First-principles data

Crystal & Case & Functional & Remark & Result \\
\hline
T-phase (P42/nmc) HfO$_{2}$ (101) film with 6 layers of metal ions and vacuum on both sides & indexed on a 3.6 × 3.6 × 5.2 Å cell, 2 H$_{2}$O adsorbed on each face, 2 Y substituting for Hf and 1 O vacancy per 45 Å² cell, dopants in the central layers & r2SCAN on r2SCAN+rVV10 geometries & not checked against measurements; the doped film is only metastable & dopant formation energy with bixbyite Y$_{2}$O$_{3}$ as source and monoclinic HfO$_{2}$ as sink -0.372 eV per Y \\
Pca2_1 Hf$_{0.5}$Zr$_{0.5}$O$_{2}$ (010) slab in vacuum (6 cation layers) & polar axis c, Hf and Zr in alternate planes, 2×1 cell, bare, doped with 2 Y for Hf and 1 O vacancy per 53 Å² cell, dopants in the outermost cation layer & r2SCAN on r2SCAN+rVV10 geometries & not checked against measurements & dopant formation energy with bixbyite Y$_{2}$O$_{3}$ as source and monoclinic HfO$_{2}$ as sink -0.054 eV per Y; doping-induced shift of the dopant-side vacuum level relative to the far-side vacuum level -1.67 eV \\
a free-standing (110) film of 6 cation layers cut from rutile (P42/mnm) GeO2 & 2×1 cell, bare, doped with 2 Y for Ge and 1 O vacancy per 36 Å² cell, dopants in the second cation layer & r2SCAN+rVV10 & not checked against measurements & solution energy (taking up bixbyite Y2O3 and giving off rutile GeO2) 1.251 eV per Y; doping-induced shift of the dopant-side vacuum level relative to the far-side vacuum level -0.46 eV \\